[r2SCAN] NaSc3B4Sb2 in P-3m1: magnetic moment = 0.00 μB per atom
[r2SCAN] K3Na3Be4Zn2P6 in C2/m: formation energy = -0.57 eV per atom
[r2SCAN+rVV10] Ba4N2I in P2/m: elongation of the equilibrium shape = 1.11, flatness of the equilibrium shape = 1, share of the equilibrium shape on its main form of face = 56 %, mean surface energy of the equilibrium shape = 0.30 J/m², formation energy of a 5 nm particle = -0.886 eV per atom, sphericity of the equilibrium shape = 0.86
[r2SCAN+rVV10] Cs3CuWS5 in P21/m: density = 3.93 g/cm³, cohesive energy = 4.10 eV/atom
[r2SCAN] KLaNi4As4 in P4/mmm: volume = 18.9 Å³ per atom
[r2SCAN] orthorhombic sodium tantalum oxide in Pnma: hole self-trapping energy = 0.60 eV, depth of the self-trapped hole's level = 1.83 eV
[rev-vdW-DF2] Sr3Ir in Cmcm: formation energy = -0.20 eV per atom
[r2SCAN] (10-11) Pt7RhO15Cl surface in R3: surface energy = 1.06 J/m²
[r2SCAN+rVV10] ZrGe8Si3Se24 in C2: density = 4.52 g/cm³, energy above competing phases = 42 meV/atom, cohesive energy = 3.69 eV/atom
[r2SCANh] Cu16ZnGa6ZrB8S32 in I-4: formation energy = -0.63 eV per atom
[r2SCAN] Rb5Ti8O18 in Pm: density = 4.18 g/cm³, energy above competing phases = 23 meV/atom, cohesive energy = 5.98 eV/atom, states at Fermi level = 0.15 per eV per atom
[r2SCAN] (311) KBaScWO6 surface in F-43m (remark: may be polar): surface energy = 1.31 J/m²
[a learned potential, on a structure that the potential relaxed and DFT didn't] Mg2Ir2Zn in Immm: volume by a learned potential, on a structure that it relaxed and DFT didn't = 16.76 Å³ per atom, formation energy by a learned potential, on a structure that it relaxed and DFT didn't = -0.237 eV per atom, energy above rivals by a learned potential, on a structure that it relaxed and DFT didn't = 79 meV per atom
[r2SCAN] CaCo2Pt2 in I4/mmm, (110) surface: surface energy = 1.22 J/m²
[r2SCAN+rVV10] LiCa2AsSe in P63/mmc, neutral selenium monovacancy, Se-rich growth conditions: formation energy = 5.15 eV
[r2SCAN] PbMgAl2Mo3O11 in P63mc: formation energy = -2.46 eV per atom
[PBEsol] Ac2GaAlO6 in Fm-3m: calculated band gap = 3.98 eV
[r2SCAN+U] NaY8Mn7O24 in P-1: volume = 11.2 Å³ per atom
[r2SCAN+U] K3MoO5 in I4/mcm: calculated band gap = 1.76 eV
[HSE06] LaAcN2 in Cm: calculated band gap = 1.48 eV
[r2SCAN+U] (110) Zn2Mn3O8 surface in P4332 (remark: may be polar): surface energy = 1.40 J/m²
[HSE06] AcTh2NbO8 in I-42m: calculated least direct gap = 5.42 eV
[r2SCAN+D4] Sb3AsTe2 in P-3m1: magnetic moment = 0.00 μB per atom
[r2SCAN] tetragonal diiron boride: magnetic moment = 1.55 μB per atom; vs experiment: saturation moment per atom = 1.27 μB (extrapolated to 0 K)